First-principles data

| Crystal | Space group | Case | Method | Remark | Result |
|---|---|---|---|---|---|
| aluminium antimonide (AlSb) | F-43m | O_i | DD-RSH-CAM | - | minimum O–Al interatomic distance in charge state 0 1.69 Å; minimum O–Al interatomic distance in charge state -1 1.80 Å; minimum O–Al interatomic distance in charge state -2 1.84 Å |
| nickel monoaluminide (NiAl) | Pm-3m | freestanding 1.07-nm-thick (111)-oriented thin film, thickness 13 atomic layers, two Al-terminated surfaces, plus an ordered top-side N adlayer, areal density 7.1 at./nm², T = 300 K, I ∥ [10-1] | RPBE on rescaled r²SCAN geometries | not checked against measurements | ballistic conductance per unit width for a Fermi level shift of -0.2 eV 7.50 G₀/nm; ballistic conductance per unit width for a Fermi level shift of -0.1 eV 7.90 G₀/nm; ballistic conductance per unit width for a Fermi level shift of +0.1 eV 7.32 G₀/nm; ballistic conductance per unit width for a Fermi level shift of +0.2 eV 6.89 G₀/nm |